DFT results

C₁₅H₁₅N₅O₂ (No. 2) / r2SCAN+rVV10 / shortest H–N distance: 1.03 Å / shortest C–H distance: 1.08 Å / shortest O–N distance: 1.22 Å / first-neighbor distance r(N–N): 1.28 Å / shortest C–N distance: 1.32 Å / first-neighbor distance r(C–C): 1.38 Å
In₃Ca₄Ge₄ (No. 12) / r²SCAN / first-neighbor distance r(Ge–Ge): 2.53 Å / shortest In–Ge distance: 2.77 Å / shortest Ca–Ge distance: 3.06 Å
Ce5C2Cl9 (P-1) / r2SCAN+U / first-neighbor distance r(C–C): 1.47 Å / shortest Ce–C distance: 2.32 Å / shortest Ce–Cl distance: 2.83 Å
La2MgPd3P4 (P-4m2) / r²SCAN / shortest Pd–P distance: 2.42 Å / shortest Mg–P distance: 2.59 Å / shortest La–P distance: 3.17 Å
La₄Ge₂Te (No. 122) / r²SCAN / shortest La–Ge distance: 3.03 Å / shortest La–Te distance: 3.24 Å
CuSeS (P213) / r²SCAN / shortest Se–S distance: 2.18 Å / shortest Cu–S distance: 2.45 Å
Fe₄MnTi₅ (No. 123) / r²SCAN / shortest Ti–Fe distance: 2.53 Å / shortest Ti–Mn distance: 2.56 Å
AlIr₄Sc₅ (No. 123) / r²SCAN / shortest Sc–Ir distance: 2.76 Å / shortest Sc–Al distance: 2.90 Å
Heusler InAg₂Ce / r²SCAN / shortest Ag–In distance: 3.09 Å / shortest Ce–Ag distance: 3.09 Å
Ag₄BaLi₈ (No. 139) / r²SCAN / shortest Li–Ag distance: 2.79 Å / first-neighbor distance r(Li–Li): 2.82 Å / shortest Li–Ba distance: 3.40 Å
Co₄Mn₃Cr (No. 139) / r²SCAN / shortest Cr–Co distance: 2.48 Å / shortest Mn–Co distance: 2.48 Å
Rb4AgAuP2 (C2/m) / r2SCAN+rVV10 / shortest Au–P distance: 2.41 Å / shortest Ag–P distance: 2.44 Å / shortest Rb–P distance: 3.45 Å